Formula	Case	Method	Remark	Full-layer coverage, until sites run out or further molecules gain over 0.7 eV less than the first [molecules per nm²]
amorphous HfO2 with 6.7×10¹⁴ OH/cm²	inhibitor layer of isopropanol (bound by iPrOH + OH* → C3H7O* + H2O), 1.19 nm² cell	rev-vdW-DF2//r²SCAN+rVV10	r2SCAN+rVV10 missed its lab check on layers' densities and losses; one patch of a glass that a learned potential made; the full layer is unfavourable at 200 °C and 100 Pa	5.0